Calculated properties

Pd5Sr (P6/mmm), r2SCAN-optimized geometry by r2SCAN → Fermi velocity averaged over the Fermi surface 4.55 ×10⁵ m/s
amorphous Si3N4 with 4.3 NH2 and 4.3 NH per nm², Hf atom (bonded to 4 O, and to 2 N of the surface) of intact adsorbed Hf(OMe)4, coverage 0.86 per nm² by HSE06 ΔSCF on r²SCAN+rVV10 geometries (remark: its lab check passed, but had no case like this; one small patch, and a learned potential made the glass; the surface is metastable, as it has a lower form; its calibration, in a metal, may not carry over; less sure for a transition metal in a compound) → BE(Hf 4f7/2) relative to E_vac of the surface prior to adsorption (single-line experimental calibration) 20.40 eV
Si–N bond-breaking reaction between HF2⁻ and a cluster mimicking silicon nitride (Si(NHSiH3)(NH2)2-NH2) under aqueous conditions, 3 additional explicit water molecules, 1 M etchant, associative pathway, not the lowest path found by r²SCAN-D4/SMD//B3LYP-D4 (remark: this method missed its lab check; ωB97M-V's Si-N barriers are far below those from measured etch rates) → effective activation Gibbs energy at 25 °C (maximum rise above the lowest preceding minimum, reactants included) 28.0 kJ mol⁻¹
the reaction CH3NCH* → CH3NC* + H* on Al-terminated γ-TiAl(110) by harmonic transition-state theory on rev-vdW-DF2 (remark: this method missed its lab check on barriers) → 200 °C forward rate constant, log10(k/s⁻¹) 11.7, 300 °C forward rate constant, log10(k/s⁻¹) 12.0, 400 °C forward rate constant, log10(k/s⁻¹) 12.2, log10 of the backward rate constant in site⁻¹ s⁻¹ at 300 °C and unit coverages 7.5
atomic H adsorbed on Si-terminated tetragonal MoSi2(112) precovered with 3.2 CH per nm², 1.24 nm² of surface per periodic cell by RPBE//rev-vdW-DF2 (remark: the same calculation in rev-vdW-DF2 missed its lab check on clean surfaces) → formation energy E_f with respect to gaseous H2 -0.61 eV, change in E_ads with respect to the pristine surface (positive = less strongly bound) -0.14 eV
shorted SrRuO3(001)/BaTiO3(001)/SrRuO3(001) MFM stack (tetragonal P4mm ferroelectric, SrO electrode termination), 17 cation planes thick, ending in TiO2, cubic perovskite SrRuO3 strained to fit the film, abrupt single-domain model, with Zr in place of all the outermost cations at its top interface, polarized away from the top interface, planes counted from the interface that the polarization points away from by r²SCAN+rVV10 (remark: not checked against measurements) → out-of-plane component of the cation–anion relative polar displacement for cation layer 7 0.11 angstrom, out-of-plane component of the cation–anion relative polar displacement for cation layer 8 0.09 angstrom, out-of-plane component of the cation–anion relative polar displacement for cation layer 9 0.11 angstrom, out-of-plane component of the cation–anion relative polar displacement for cation layer 10 0.09 angstrom, out-of-plane component of the cation–anion relative polar displacement for cation layer 11 0.11 angstrom, out-of-plane component of the cation–anion relative polar displacement for cation layer 12 0.09 angstrom
unsupported 6-cation-layer Hf0.5Zr0.5O2 (001) slab cleaved from the tetragonal P42/nmc phase, indices based on a 3.6 × 3.6 × 5.2 Å unit cell, alternating Hf/Zr layers, 2 extra O (peroxo) per 26 Å² on each side by HSE06 on r²SCAN+rVV10 geometries (remark: not checked against measurements) → specific surface energy (mean of both faces, relative to the crystal and free O2 at 0 K) 1.9 J/m2, relative energy ΔE taking the bulk m-phase (P21/c) and isolated O2 at 0 K as zero 641.8 meV per cation, parent bulk phase energy with the monoclinic (P21/c) bulk set to zero 124.3 meV per cation, energy of the peroxide-bearing film minus that of the bare film and the O2 consumed, per added O 0.514 eV, size of the vacuum-level shift from one face to the other 0.00 eV, change in ionization potential relative to the bare film (from the bulk VBM, averaged over both surfaces) 1.30 eV
pristine Cu(111), Sb atom (bonded to 3 Cu of the surface) of reacted SbCl3 (split into Sb (on Cu) and 3 × Cl (on Cu)), coverage = 1.14/nm2 by r²SCAN ΔSCF on r²SCAN+rVV10 geometries (remark: its lab check passed, but had no case like this; its calibration, in a metal, may not carry over; other products may be lower) → EB(Sb 3d5/2) (EF = 0, calibrated to one experimental line) 526.94 eV
Ru(0001)-(1×1)-H with H in all fcc hollows, reacted hexafluorobutadiene (turned into C4HF6 (with H from the slab, on Ru)), coverage = 0.99/nm2 by r²SCAN on r²SCAN+rVV10 geometries (remark: other products may be lower) → WF after adsorption 5.29 eV
C at the Rh/TiN coincidence phase boundary with (111) planes facing each other and N-terminated TiN, one impurity atom per 1.00 nm², near-coincidence match of 16:13 surface cells, in-plane rotation 13.9°, misfit accommodated by straining TiN -0.4% and -0.4% by r2SCAN (remark: not checked against measurements; an idealized interface, with no sites tried inside the TiN) → segregation energy at the most stable site, relative to an interstitial site in bulk Rh (negative = favorable segregation) -0.14 eV
amorphous oxide with a metal composition of In:Ga:Zn = 5:1:6, Ga atom (neighbours O at 1.83, 1.84, 1.84 and 1.90 Å; nearest metal In at 3.06 Å), undefected host, quenched structure no. 3 by LAK ΔSCF on r²SCAN geometries (remark: not checked against measurements; a learned potential made the glass) → Ga 2p core-level shift (CLS) from the mean Ga binding energy in the pristine film -0.17 eV
atomic Br adsorbed on hydroxylated monoclinic HfO2(-111), with 2.3 terminal OH and 2.3 bridging OH per nm², adsorbate loading of 0.76 per nm² by rev-vdW-DF2//r²SCAN+rVV10 (remark: not checked against measurements) → adsorption energy, negative when adsorption is favourable -1.01 eV, adsorption energy using one-half the total energy of free Br2 as the zero 0.23 eV
gas-phase reaction MoO2Cl2 + H2 → MoO2HCl + HCl by ωB97M-V//PBE0-D3(BJ) (remark: not checked against measurements) → reaction enthalpy at 298 K 112.6 kJ mol⁻¹, reaction free energy at 298 K and 1 bar 103 kJ mol⁻¹, reaction free energy at 500 K and 1 bar 96 kJ mol⁻¹, reaction free energy at 700 K and 1 bar 91 kJ mol⁻¹
AlMe3 adsorbed on GaN(0001), with H on three in four of the top Ga atoms, molecular adsorption, coverage 0.95 nm⁻² by RPBE-D3//r²SCAN+rVV10 (remark: not checked against measurements; the slab has an unscreened polarization field; counts from the monomer, though the vapour can be largely dimers; a bond of the surface opens) → adsorption energy, negative when adsorption is favourable -1.21 eV
wurtzite CoO(0001) with 5.7 bridging OH per nm² (a model of native cobalt oxide), reaction HfCl4 → HfCl3* + Cl* at a full inhibitor layer of aniline (bound by aniline + OH* → C6H6N* + H2O; 3.6 per nm²), less one molecule per cell,, 10 Pa gas pressure, 1.40 nm² cell by transition-state theory on r²SCAN+rVV10 (remark: not checked against measurements; with estimated vibrations) → log10 of the prefactor of the reaction from the adsorbed state in s⁻¹ at 250 °C 13.1, log10[k(250 °C)/s⁻¹] for the adsorbed precursor state reacting 9.9
gaseous SnF4(CO), name: carbonyltetrafluorotin by ωB97M-V//ωB97X-D3(BJ) (remark: DFT may falsely share the charge between the ion's pieces) → negative of the cation's reorganisation energy from the neutral geometry (cation fragments into a loose complex) -1.97 eV
sapphire (Al2O3), Mg-on-Al substitution, charge state -1, free-carrier scattering neglected, defect concentration 1 × 10²⁰ cm⁻³, directionally averaged by HSE06 (partly with r²SCAN force constants) + T-matrix and Boltzmann transport (remark: the same calculation in r2SCAN missed its lab check on dopants that give free carriers; the defect's scattering is probably a little low) → phonon heat conductivity at a temperature of 200 K 68.4 W/m-K, phonon heat conductivity at a temperature of 400 K 24.9 W/m-K, phonon heat conductivity at a temperature of 600 K 15.9 W/m-K
Ni(CH3NC(CH3)NCH2) adsorbed on Ni-terminated δ-Ni2Si(100) (axes b < a < c) by rev-vdW-DF2 → q_Bader(ads) -0.33 e, adsorption-induced work function shift Δφ for a surface area of 1.05 nm² per adsorbate -1.19 eV, largest harmonic frequency of the adsorbed species 3099 cm-1
the gas-phase dissociation RuMe4 → RuMe3 + CH3 by PBE0-D3(BJ)//ωB97X-D3(BJ) (remark: not checked against measurements) → ΔE_diss(0 K) 2.59 eV
the gas-phase dissociation SiCl3(OMe) → SiCl2(OMe) + Cl by PBE0-D3(BJ)//ωB97X-D3(BJ) (remark: not checked against measurements) → ΔE_diss(0 K) 4.70 eV
heavily doped InGaZnO4 (R3m) in which 1.4×10²¹ hafnium atoms per cm³ replace 11.1% of the indium atoms, host crystal with unmixed Ga and Zn layers at its undoped r2SCAN lattice constants, regularly spaced neutral dopants on sites with mirror symmetry only, without spin-orbit effects by r2SCAN (remark: not checked against measurements; another form is close in energy, and other methods may prefer it) → carrier group velocity at the Fermi surface divided by that of the pristine host band, corrected for the array's zone folding 0.97, unfolded spectral weight at the Fermi level 97 %, contribution of hafnium orbitals to the band on the Fermi surface (FS) 1.2 %, fraction of the band on the replaced host atom prior to doping, at the Fermi surface 3.0 %
MgO, Ag-on-Mg substitution, q = -1 by r²SCAN + T-matrix (remark: not checked against measurements; the defect's scattering is probably a little low; a weak resonance can come from the cell's size) → resonance frequency for phonon scattering 3.2 THz
Be/Si co-substituted wurtzite AlN with cation-site fractions of 4.17% Be and 4.17% Si, fully relaxed, single Al44Be2Si2N48 SQS by LDA (remark: the same calculation in r2SCAN+rVV10 missed its lab check) → optical dielectric constant normal to the c-axis 4.47, ε∞ parallel to c 4.69
BeO (P63mc), slip by 1/3[-12-10] on (10-10), between atomic planes 0.78 Å apart, between its closer planes by LDA on r²SCAN geometries (remark: not checked against measurements) → unstable stacking-fault energy, relaxed only along the normal 3143 mJ/m²
Ge3Rh5 (Pbam), r2SCAN cell and atomic positions, with b > a > c by r²SCAN + Boltzmann transport with a constant mean free path (remark: this method missed its lab check; a component's sign depends on the scattering that is assumed; the bands' parts of the mean Hall coefficient nearly cancel, so unequal scattering could change even its sign) → initial slope dρ_H/dB of the ordinary Hall resistivity for B ∥ a at 295 K (negative if electron-like) 0.851 ×10⁻¹⁰ m³/C, low-field ordinary Hall constant at 295 K for a field applied along the b direction (positive if hole-like) 2.27 ×10⁻¹⁰ m³/C, ordinary Hall coefficient R0 in the low-field limit (T = 295 K, H ∥ c, negative for electrons) 0.115 ×10⁻¹⁰ m³/C, 295 K ordinary Hall coeff. (low field, avg. over directions, − for electrons, + for holes) 1.08 ×10⁻¹⁰ m³/C
formation of the BI2⁺/Br⁻ ion pair in electron collisions with free BBrI2 molecules by B2GP-PLYP-D3(BJ)//ωB97X-D3(BJ) (remark: not checked against measurements) → 0 K thermochemical threshold energy 7.62 eV
gas-phase dissociative electron attachment e⁻ + NbMe5 → NbMe4 + CH3⁻ by PBE0-D3(BJ)//ωB97X-D3(BJ) (remark: not checked against measurements) → 0 K thermochemical threshold energy 1.92 eV
otherwise H-terminated Si(110), reaction SiCl4(g) → SiCl3* + Cl* (dissociative adsorption) at two bonded surface atoms (bare Si and bare Si), cell cross-section 1.25 nm² parallel to the surface by transition-state theory on HSE06-D3(BJ)//r²SCAN+rVV10 with a ωB97M-V cluster correction (remark: r2SCAN+rVV10 missed its lab check on barriers) → base-10 logarithm of the per-site rate (s⁻¹, per free site) of barrier crossing from the gas at 1 Torr and 400 °C 1.1, base-10 logarithm of the per-site rate (s⁻¹, per free site) of barrier crossing from the gas at 1 Torr and 600 °C 1.2, base-10 logarithm of the per-site rate (s⁻¹, per free site) of barrier crossing from the gas at 1 Torr and 800 °C 1.3, base-10 logarithm of the per-site rate (s⁻¹, per free site) of barrier crossing from the gas at 1 Torr and 1000 °C 1.4, log10 of the surface reaction rate constant in s⁻¹, starting from the adsorbed state, at 400 °C 8.7, log10 of the surface reaction rate constant in s⁻¹, starting from the adsorbed state, at 600 °C 9.4
amorphous InGaZnO4, Ga atom (bonded to 4 O; 2.45 Å from the defect) at interstitial H (charge +1; as a hydroxyl; nearest metals Ga at 2.4 Å, Ga at 2.5 Å, In at 2.5 Å, In at 2.6 Å and Zn at 3.3 Å) by r2SCAN (remark: not checked against measurements; a learned potential made the glass; without the cell's charged background, about 0.2 eV higher per unit of positive charge; with the core hole its sign may differ) → initial-state Ga 1s core-level shift (CLS) from the mean Ga binding energy in the defect-free film 0.23 eV, initial-state gallium 1s core-electron binding energy minus that of the same atom without the defect 0.18 eV
α-quartz O2Si (P3_221), O self-interstitial, total magnetic moment 0 μB for q = 0 and 1 μB for q = -1 by DD-r²SCAN → charge-state transition level (0/−1) referenced to the VBM 5.82 eV, charge-state transition level (0/−1) under the CBM 4.76 eV
TiO2 in non-crystalline form, reaction Ti-O + NH3 → Ti-NH2 + H-O of one molecule with one Ti-O bond, attack at the Ti of one TiO6 unit, 2.02 Å bond taken as typical, leaving O shared by 3 Ti at 109° and 129° to this bond by r²SCAN on r²SCAN+rVV10 geometries (remark: not checked against measurements; a learned potential made the glass; other bonds change too; the search is unsure in glasses with a metal) → pre-reactive complex energy relative to the separated reactants (free molecule and empty glass) 1.81 eV
initially bare Si0.5Ge0.5(100), with buckled dimers (p(2×2)), after adsorbing 3.3 Br per nm², simulation cell with a 1.23 nm² cross-section parallel to the surface by HSE06//r²SCAN+rVV10 (remark: one random arrangement of the alloy; r2SCAN+rVV10 missed its lab check on level shifts) → E_vac(modified) − E_vac(unmodified), each relative to the potential deep in the slab 0.60 eV